With r2SCAN+rVV10, we obtain for CoIn2Te4 (P-3m1) a shear modulus G of 15 GPa and a Young's modulus of elasticity of 39 GPa.